Simulation summary

Compound	Symmetry	Method	Atomic volume [Å³ per atom]
TiCu2Zn2	Immm, #71	DFT-r2SCAN	13.5
Pb2ScInS5	Cmc21	DFT-r2SCAN	24.2
HfNi4Au	F-43m, #216	DFT-r2SCAN	12.8
BaAu12Ga6	R-3m, #166	DFT-r2SCAN	19.4
TlMnSnBr5	C2/c, #15	r2SCAN+U+rVV10	34.7
HgIBr	Cmc21	r2SCAN+rVV10	35.7
Rb2PtAuO4	Amm2, #38	DFT-r2SCAN	21.8
Rb4PbU3S12	Im-3m, #229	r2SCAN+rVV10	28.2